{"formula": "an In vacancy near the interface of Al2O3 on cation-terminated In0.5Ga0.5As(001)", "case": "3.3 Å into the In0.5Ga0.5As from interface 2, the lower cation-terminated (001) face of In0.5Ga0.5As against Al2O3, at a site bonded to 4 As", "xc": "TASK", "remark": "one site in one model; one charge is only metastable; the defect moves or rebonds away from this site; not converged with the cell's size; the same calculation in HSE06 missed its lab check", "+3/+2 CTL relative to the In₀.₅Ga₀.₅As VBM [eV]": 0.91}
{"formula": "a C dangling bond (backed by three Si) near the interface of nitrided SiO2 on the polar faces of 4H-SiC", "case": "0.9 Å into the 4H-SiC from interface 2, the C face, (000-1), of 4H-SiC against nitrided SiO2, total charge 0, reaction: C-H + H′2 → C-H′ + HH′", "xc": "RPBE", "remark": "one path at one site in one model; the same calculation in HSE06 missed its lab check", "activation barrier in the forward direction [eV]": 2.33, "reverse activation energy [eV]": 2.33, "reaction energy, ΔE [eV]": 0.00}
{"formula": "SiH₂Cl₂* dissociation to SiHCl₂* and H* on the Ni/Si-terminated NiSi(111) surface at a preadsorbed Cl coverage of 6.9 nm⁻²", "case": "cell cross-section 1.16 nm^2", "xc": "r2SCAN+rVV10//rev-vdW-DF2", "remark": "the same calculation in rev-vdW-DF2 missed its lab check on clean surfaces' barriers; it binds differently on the clean surface", "transition-state energy relative to that on the clean surface, both referenced to the gas phase [eV]": 0.58}
{"formula": "InAs (110) surface, otherwise clean", "case": "reaction PH3(g) + CH3* → PH2* + CH4(g) (exchange with a surface group; the molecule's H atom bonds to the surface group's C atom, and the rest of the molecule stays on the surface) at a surface In atom, neighbouring As site occupied by H, cell area 1.57 nm²", "xc": "transition-state theory on HSE06-D3(BJ)//r2SCAN+rVV10", "remark": "not checked against measurements", "log10 of the reaction rate per free site in s⁻¹ from the gas at 1 Torr and 400 °C": 0.2, "log10 of the reaction rate per free site in s⁻¹ from the gas at 1 Torr and 550 °C": 0.6, "log10 of the reaction rate per free site in s⁻¹ from the gas at 1 Torr and 700 °C": 0.8, "log10 of the rate constant in s⁻¹ from the adsorbed state at 400 °C": 4.0, "log10 of the rate constant in s⁻¹ from the adsorbed state at 550 °C": 5.4, "log10 of the rate constant in s⁻¹ from the adsorbed state at 700 °C": 6.3}
{"formula": "wurtzite GaN", "sg": "No. 186", "case": "boron on the gallium site next to scandium on the gallium site, q = +1, S = 1/2, approximate Cs symmetry", "xc": "PBEsol on HSE06 geometries", "spin population summed over all B atoms [electrons]": 0.00, "spin population summed over all Ga atoms [electrons]": 0.00, "spin population summed over all N atoms [electrons]": 1.00, "spin population summed over all Sc atoms [electrons]": 0.00}
{"formula": "gaseous N2", "case": "name: nitrogen", "xc": "binary-encounter-Bethe (BEB) theory on G0W0 levels//ωB97X-D3(BJ)", "remark": "not checked against measurements", "total cross section for ionization by electron impact at 500 eV [Å²]": 1.49, "total cross section for ionization by electron impact at 1000 eV [Å²]": 0.928}
{"formula": "cubic Y₂O₃", "sg": "No. 206", "case": "aluminum on the yttrium site next to calcium on the yttrium site, charge -1, on the Y site with 6 O at 2.25 to 2.33 Å, atom: Ca with 6 O at 2.28 to 2.57 Å, part of the defect", "xc": "PBEsol ΔSCF on r2SCAN geometries", "remark": "such values missed their lab check, which had only other elements", "Ca 2p core-level binding energy shift relative to substitutional Ca on the Y site in charge state -1 [eV]": 0.20}
{"formula": "amorphous Al₂O₃ surface at a coverage of 7.2 OH per nm²", "case": "C atom (in a molecule with no bond to the surface; bonded to O and W; one of 6 alike) of intact adsorbed W(CO)6, θ = 0.90 nm⁻²", "xc": "PBEsol ΔSCF on r2SCAN+rVV10 geometries", "remark": "its lab check passed, but had no case like this; one small patch, and a learned potential made the glass; the surface is metastable, as it has a lower form; a bond of the surface opens", "BE(C 1s) relative to E_vac of the surface prior to adsorption (single-line experimental calibration) [eV]": 292.48}
{"formula": "amorphous gallium-zinc oxide (5:1 Ga:Zn)", "case": "Ga atom (neighbours O at 1.89, 1.95, 1.95, 1.99 and 2.02 Å; nearest metal Ga at 2.92 Å; 1.82 Å from the defect) at an O vacancy (charge +2; the missing O was bonded to 3 Ga; nearest metals Ga at 1.8 Å, Ga at 1.9 Å, Ga at 2.6 Å, Ga at 3.2 Å and Ga at 3.3 Å)", "xc": "r2SCAN", "remark": "not checked against measurements; a learned potential made the glass; includes a lasting rearrangement of the glass; without the cell's charged background, about 0.2 eV higher per unit of positive charge; with the core hole its sign may differ", "initial-state Ga 1s binding energy relative to the average for gallium in the defect-free film [eV]": 0.43, "Ga 1s binding energy shift in the initial-state approximation, relative to the same atom without the defect [eV]": 0.58}
{"formula": "amorphous indium-gallium oxide (1:5 In:Ga)", "case": "O atom (bonded to 3 Ga at 1.84 to 1.88 Å) (the higher in coupling of 2 such), non-defective cell, melt-quench realization 6", "xc": "HSE06 on r2SCAN geometries", "remark": "such values missed their lab check; a learned potential made the glass", "¹⁷O quadrupole coupling constant (C_Q) [MHz]": 6.34}
{"formula": "oxygen vacancy (V_O) in low-density amorphous InGaZnO₄ (ρ = 5.53 g/cm³)", "case": "S3 (168-atom structural model)", "xc": "r2SCAN + transition-state theory", "remark": "a learned potential made the glass; not checked against measurements; corrected for the glass's own relaxation", "defect diffusivity at 100 °C in charge state +2, as log10(D in cm²/s)": -17.8, "defect diffusivity at 200 °C in charge state +2, as log10(D in cm²/s)": -14.4, "defect diffusivity at 300 °C in charge state +2, as log10(D in cm²/s)": -12.2, "defect diffusivity at 400 °C in charge state +2, as log10(D in cm²/s)": -10.7}
{"formula": "OH-terminated amorphous SiO₂ (4.1 OH nm⁻²)", "case": "band of the antisymmetric deformation of CH3 bonded to N (mixed with the antisymmetric deformation of CH3 bonded to C; scissor of CH2 bonded to C and N; 4 modes per cell) at the reacting site before the step (O)2Hf(NEtMe)2* + H2O → (O)2Hf(NEtMe)(OH)* + HNEtMe (earlier: Hf(NEtMe)4 binds at O-H and loses NEtMe as HNEtMe, then the grafted group loses NEtMe as HNEtMe to another O-H), supercell cross-section 1.5 nm²", "xc": "rev-vdW-DF2", "remark": "not checked against measurements; one small patch, and a learned potential made the glass", "out-of-plane IR intensity per cell [km/mol]": 6.4}
{"formula": "gaseous WH6", "case": "name: tungsten hexahydride", "xc": "binary-encounter-Bethe (BEB) theory on G0W0 levels//ωB97X-D3(BJ)", "remark": "not checked against measurements", "total cross section for ionization by electron impact at 12 eV [Å²]": 0.242, "total cross section for ionization by electron impact at 15 eV [Å²]": 1.80, "total cross section for ionization by electron impact at 20 eV [Å²]": 4.26, "total cross section for ionization by electron impact at 30 eV [Å²]": 7.03, "total cross section for ionization by electron impact at 50 eV [Å²]": 8.67, "total cross section for ionization by electron impact at 70 eV [Å²]": 8.80}
{"formula": "shorted metal-ferroelectric-metal structure of Pca2_1 HfO₂(001) with Re(0001) as top and bottom electrodes", "case": "abrupt-interface single-domain slab with 8 cation planes, film lattice imposed in plane on hcp Re, zero of polarization at cubic fluorite", "xc": "r2SCAN+rVV10", "remark": "not checked against measurements; the electrode is strained by up to 5.3%", "out-of-plane electric field Ez inside the film (negative if antiparallel to P) [MV/cm]": 7.7}
{"formula": "gaseous GaHEt", "case": "name: ethylhydridogallium", "xc": "binary-encounter-Bethe (BEB) theory on Hartree-Fock orbitals with an ωB97M-V threshold", "remark": "this method missed its lab check", "total electron-impact ionization cross section at the peak [Å²]": 9.47}
{"formula": "Ga3AlP4", "sg": "P-43m", "case": "Nb on Al's site, an ordered alloy", "xc": "HSE06", "nearest-neighbor Nb-P distance (charge state +1) [Å]": 2.42, "Nb displacement from the ideal lattice site, charge state +1 [Å]": 0.02, "nearest-neighbor Nb-P distance (charge state 0) [Å]": 2.44, "Nb displacement from the ideal lattice site, charge state 0 [Å]": 0.01, "nearest-neighbor Nb-P distance (charge state -1) [Å]": 2.44, "Nb displacement from the ideal lattice site, charge state -1 [Å]": 0.14}
{"formula": "reaction HfF₄(g) + Si₂Cl₆(g) → Hf(SiCl₃)F₃(g) + SiCl₃F(g)", "xc": "PW6B95-D3(BJ) on a saddle from the learned potential OrbMol-v2", "remark": "not checked against measurements; DFT didn't confirm this saddle", "relative electronic energy ΔE of the singlet TS (separated reactants as zero) [kJ mol⁻¹]": 115.9}
{"formula": "the reaction SiCl4* → SiCl3* + Cl* on Si-terminated NbSi2(10-12) precovered with 13.7 Si per nm²", "case": "1.53 nm² cell", "xc": "rev-vdW-DF2", "remark": "the layer has a lower arrangement that the search missed", "dTS(Cl-Si), breaking bond [Å]": 2.24, "rigid-slab imaginary frequency at the first-order saddle point, given as a positive number [cm⁻¹]": 37, "net QTAIM charge on the adsorbate in the transition state [e]": -0.49, "ZPE correction to Ea,fwd [eV]": -0.03}
{"formula": "amorphous gallium-zinc oxide (1:1 Ga:Zn)", "case": "Ga atom (bonded to 4 O; 2.56 Å from the defect) at an O vacancy holding two H (charge +2; as one H on metal and a hydroxyl; the missing O was bonded to 2 Ga and 1 Zn; nearest metals Ga at 1.9 Å, Ga at 1.9 Å, Ga at 3.5 Å, Zn at 3.8 Å and Ga at 3.8 Å)", "xc": "r2SCAN", "remark": "not checked against measurements; a learned potential made the glass; includes a lasting rearrangement of the glass; without the cell's charged background, about 0.2 eV higher per unit of positive charge; with the core hole its sign may differ", "initial-state Ga 1s binding energy relative to the average for gallium in the defect-free film [eV]": 0.39, "Ga 1s binding energy shift in the initial-state approximation, relative to the same atom without the defect [eV]": 0.52}
{"formula": "non-crystalline La₂Hf₂O₇", "case": "reaction La-O + HF → La-F + H-O of one molecule with one La-O bond, single representative site, r(La–O) = 2.4 Å, 7 O on the attacked La, 1 Hf + 2 La on the leaving O, angles to the bond 100°/106°", "xc": "r2SCAN+rVV10", "remark": "this method missed its lab check on reaction energies; a learned potential made the glass; other bonds change too; the search is unsure in glasses with a metal; the molecule falls apart with no barrier; the attacked bond doesn't fully break", "ΔrE relative to the infinitely separated molecule and glass, negative if exoergic [eV]": -1.32}
{"formula": "amorphous indium-gallium oxide (2:1 In:Ga)", "case": "Ga atom (bonded to 5 O; 2.40 Å from the defect) at interstitial H (charge -1; as a hydroxyl; nearest metals Ga at 2.4 Å, In at 2.6 Å, Ga at 2.8 Å, In at 3.0 Å and In at 3.1 Å)", "xc": "HSE06 on r2SCAN geometries", "remark": "such values missed their lab check; a learned potential made the glass; metals trap two of the electrons, and in HSE06 such forms are almost never as stable as charge +1", "C_Q (e²qQ/h) of ⁷¹Ga [MHz]": -15.6}
{"formula": "N on O's site in amorphous Ga-Zn oxide (Ga:Zn = 1:2)", "case": "charge +1, as N bonded to an O, with O bonded to Ga at 1.93 Å, Zn at 2.03 Å, and N bonded to Ga at 1.87 Å, Zn at 1.99 Å, Zn at 2.05 Å", "xc": "r2SCAN", "remark": "a learned potential made the glass", "O–N distance [Å]": 1.526, "harmonic frequency of the defect's highest localized mode with the host clamped [cm⁻¹]": 784, "Bader charge of that O [e]": -0.91, "Bader charge of that N [e]": -0.91}
{"formula": "Cl–Si(111) (one Si–Cl bond per top-layer atom)", "case": "Si atom (in SiH3; bonded to 3 H, and to Si of the surface) of reacted Si2H6 (split into SiH3 (on Si) and ClH3Si (with Cl from the slab, with no bond to the surface)), θ = 0.87 nm⁻²", "xc": "r2SCAN ΔSCF on r2SCAN+rVV10 geometries", "remark": "not checked against measurements; other products may be lower", "BE(Si 2p3/2) − BE(Si 2p3/2, Si bonded to 3 H and Si in Si₂H₆ gas) [eV]": -1.41, "initial-state Si 2p3/2 binding energy shift with respect to Si bound to 3 H and another Si in gaseous Si₂H₆ [eV]": 0.61, "core-hole screening contribution to the Si 2p3/2 binding energy shift with respect to Si bound to 3 H and another Si in gaseous Si₂H₆ [eV]": -2.02}
{"formula": "a-SnO₂ with interstitial H", "case": "S2 (156-atom structural model)", "xc": "DD-PBE0", "remark": "a learned potential made the glass; not checked against measurements", "energy below the CB edge at which the formation energies of the most stable +1 site and the most stable -1 site cross (hydride only for charge -1) [eV]": -0.98, "EC − ε(+1/-1) with each charge state at its lowest-energy site [eV]": -0.28}
{"formula": "monoclinic ZrO₂", "case": "silicon on the zirconium site, charge state -1, C1 symmetry", "xc": "RPBE at r2SCAN's lattice", "average Si–O bond length over 3 bonds to the defect Si [Å]": 1.696}
{"formula": "the reaction SiH3CH3* → SiH2CH3* + H* on Si-terminated Mo5Si3(110)", "xc": "rev-vdW-DF2", "remark": "this method missed its lab check; the barrier may be too low, as DFT didn't follow the whole path; it probably has a faster way to split", "Ea from the adsorbed reactant [eV]": 0.02, "TS energy vs. gas-phase reactant [eV]": -1.23}
{"formula": "hydroxylated ZnO (wurtzite) (0001), 5.6 bridging OH/nm^2", "case": "reaction OH* + H2S → SH* + H2O (surface group's replacement), periodic surface cell, 1.08 nm²", "xc": "HSE06-D3(BJ)//r2SCAN+rVV10", "remark": "not checked against measurements; a barrierless path may exist; a higher saddle may lie on the way; other bonds change too; the polar slab has an unscreened field; the product isn't quite the equation's; the saddle covers only a later part of the step", "overall energy barrier including desorption (largest rise from any state to a later one) [eV]": 0.91}
{"formula": "ordered Hf₀.₅Zr₀.₅O₂", "sg": "No. 7", "case": "strontium on the hafnium site, net magnetization 1 μB (q = -1), 0 μB (q = -2)", "xc": "HSE06", "remark": "one charge is never the lowest (negative U); from an extrapolated curve; such barriers missed their lab check, and real ones can be far lower", "Marcus electron-capture barrier, q = -1 [eV]": 1.70}
{"formula": "aluminum substituted on a Si site at the CSL interface between C54-type TiSi₂(001) and Ta-terminated WC-type TaN(0001)", "case": "1.38 nm² per solute atom, 7:19 coincidence of surface unit cells, 4.2° in-plane rotation, strain in TaN of -1.2% and -1.8%, a-axis shortest and c-axis longest", "xc": "r2SCAN", "remark": "not checked against measurements; an idealized interface, with no sites tried inside the TaN; the host has moments that may be an artifact", "solute segregation energy to the energetically preferred site from a substitutional site in bulk TiSi₂ (negative if bound) [eV]": -0.28}
{"formula": "(OH + H)/Si₀.₅Ge₀.₅(100) (Si–OH and Ge–H on each dimer, alternate sides of the row)", "case": "F atom (bonded to Si of the surface) of reacted NF3 (split into F2N (on Ge) and F (on Si)), θ = 0.82 nm⁻²", "xc": "PBEsol ΔSCF on r2SCAN+rVV10 geometries", "remark": "not checked against measurements; one random arrangement of the alloy; other products may be lower", "EB(F 1s) − EB(F 1s, F bonded to N in NF₃ gas) [eV]": -4.78}
{"formula": "diffusion of F along the coincidence interface between Ir(111) and Ti-terminated TiN(111)", "case": "16:13 coincidence cell, rotation angle 13.9°, TiN strained by 0.8% and 0.8%", "xc": "PBEsol", "remark": "the same calculation in r2SCAN missed its lab check; an idealized interface", "total activation energy for diffusion along [1̄01] [eV]": 2.10, "total activation energy for diffusion along [12̄1] [eV]": 2.10}
{"formula": "MoF/Mo₃Si(110) (Si-terminated, Si precoverage 14.8 nm⁻²)", "case": "cell cross-section 1.35 nm^2", "xc": "RPBE//rev-vdW-DF2", "remark": "the same calculation in rev-vdW-DF2 missed its lab check on clean surfaces; the surface itself rearranges; the layer has a lower arrangement that the search missed", "E_form (ref. Mo(s), HF(g), H₂(g)) [eV]": -0.80, "shift in adsorption energy vs. the clean surface (positive if weaker) [eV]": -0.38}